| Crystal | System | Method | Remark | Result |
|---|---|---|---|---|
| OH adsorbate on a bare (001)-oriented slab of β-Mo2N-structured tetragonal W2N | not dissociated, surface concentration 0.68E14 cm-2 | r²SCAN+rVV10 | this method missed its lab check; the clean slab may have lower forms; the surface is metastable, as it has a lower form; a bond of the surface opens | binding energy to the surface (negative if bound) -4.30 eV |
| CpH on Al-terminated NiAl(100) | - | RPBE//rev-vdW-DF2 | the same calculation in rev-vdW-DF2 missed its lab check | ΔE_ads (negative for stable adsorption) -1.60 eV; formation energy relative to CH4(g) and H2(g) 4.90 eV |
| WF6 adsorbed on Si-terminated tetragonal WSi2(112) precovered with 7.2 H per nm² | 1.24 nm² cell | r²SCAN+rVV10//rev-vdW-DF2 | the same calculation in rev-vdW-DF2 missed its lab check on clean surfaces; the layer rearranges into a higher form than its reference, and a lower one may exist | ΔE_ads (negative for stable adsorption) -1.18 eV; adsorption energy difference from the bare surface (positive if weaker) 0.25 eV |
| atomic Cl adsorbed on Si-terminated Mo3Si(110) precovered with 14.8 Si per nm² | 1.35 nm² cell | rev-vdW-DF2 | this method missed its lab check on clean surfaces; the surface itself rearranges; the layer rearranges into a higher form than its reference, and a lower one may exist; the layer has a lower arrangement that the search missed | ΔE_ads (negative for stable adsorption) -3.43 eV; adsorption energy difference from the bare surface (positive if weaker) -0.08 eV |
| adsorbed MoF6 on Mo(110) with preadsorbed Al at 14.3 atoms/nm² | lateral cell area: 1.12 nm² | RPBE//rev-vdW-DF2 | the same calculation in rev-vdW-DF2 missed its lab check on clean surfaces; an adsorbed state may be short-lived | ΔE_ads (negative for stable adsorption) -2.51 eV; adsorption energy difference from the bare surface (positive if weaker) -1.05 eV |
| adsorbed CoH(PF3)4 on CoSi(100) (mixed Co/Si termination, H precoverage 10.2 nm⁻²) | lateral cell area: 1.56 nm² | RPBE//rev-vdW-DF2 | the same calculation in rev-vdW-DF2 missed its lab check on clean surfaces | ΔE_ads (negative for stable adsorption) 0.27 eV; adsorption energy difference from the bare surface (positive if weaker) -0.31 eV |
| RuCp2 adsorbed on α-quartz SiO2(0001) with 9.7 F per nm² | coverage 0.70 per nm², intact | rev-vdW-DF2//r²SCAN+rVV10 | not checked against measurements | binding energy to the surface (negative if bound) -0.28 eV |
| adsorbed NF3 on a bare β-Si3N4 (0001) surface | not dissociated, surface concentration 0.67E14 cm-2 | ωB97M-V//r²SCAN+rVV10 | not checked against measurements; the surface is metastable, as it has a lower form; at best metastable, as a reacted form is lower in r2SCAN+rVV10 | binding energy to the surface (negative if bound) -0.66 eV |
| TiCpCl3 adsorbed on Si-terminated C54-TiSi2(111) precovered with 5.1 I per nm² | lateral cell area: 1.36 nm² | r²SCAN+rVV10//rev-vdW-DF2 | the same calculation in rev-vdW-DF2 missed its lab check on clean surfaces | ΔE_ads (negative for stable adsorption) -0.62 eV; adsorption energy difference from the bare surface (positive if weaker) -0.03 eV |
| AsH3 adsorbed on fluorinated rutile TiO2(110), with 5.2 terminal F and 5.2 bridging F per nm² | coverage 0.87 per nm², intact | rev-vdW-DF2//r²SCAN+rVV10 | not checked against measurements; depends on the slab's thickness; the surface is metastable, as it has a lower form | binding energy to the surface (negative if bound) -0.16 eV |
| ScBr3 adsorbed on Al/Sc-terminated Al3Sc(111) precovered with 16.4 Al per nm² | 1.16 nm² cell | RPBE//rev-vdW-DF2 | the same calculation in rev-vdW-DF2 missed its lab check on clean surfaces; the surface itself rearranges | ΔE_ads (negative for stable adsorption) -1.84 eV; adsorption energy difference from the bare surface (positive if weaker) 0.13 eV |
| adsorbed CO2 on Ru(10-15) with preadsorbed O at 14.8 atoms/nm² | lateral cell area: 1.35 nm² | optB88-vdW//rev-vdW-DF2 | the same calculation in rev-vdW-DF2 missed its lab check on clean surfaces; the search may have missed a lower arrangement of the layer | ΔE_ads (negative for stable adsorption) -0.31 eV |
| Rh(acac)(CO)2 adsorbed on Rh(211) precovered with 7.9 O per nm² | 1.78 nm² cell, acac: acetylacetonate | RPBE//rev-vdW-DF2 | the same calculation in rev-vdW-DF2 missed its lab check on clean surfaces; the surface itself rearranges | ΔE_ads (negative for stable adsorption) 0.32 eV |
| Zr(NEtMe)4 adsorbed on fluorinated bixbyite In2O3(111), with 3.4 bridging F per nm² | not dissociated, surface concentration 0.56E14 cm-2 | rev-vdW-DF2//r²SCAN+rVV10 | not checked against measurements; a bond of the surface opens | binding energy to the surface (negative if bound) -2.18 eV |
| Si2Cl6 adsorbed on hydroxylated β-Ga2O3(010) with 5.8 terminal OH and 5.8 bridging OH per nm² | not dissociated, surface concentration 0.73E14 cm-2 | r²SCAN+rVV10 | not checked against measurements; partly dissociated, with a bond stretched by over 18%; at best metastable, as a reacted form is lower in r2SCAN+rVV10; a bond of the surface opens | binding energy to the surface (negative if bound) -1.25 eV |
| H2 adsorbate on RhSi(011) in the MnP structure type (axis setting b < a < c), Si-terminated and precovered with 12.6 Si atoms per nm² | lateral cell area: 1.58 nm² | optB88-vdW//rev-vdW-DF2 | the same calculation in rev-vdW-DF2 missed its lab check on clean surfaces; the search may have missed a lower arrangement of the layer | ΔE_ads (negative for stable adsorption) -0.09 eV; adsorption energy difference from the bare surface (positive if weaker) -0.02 eV |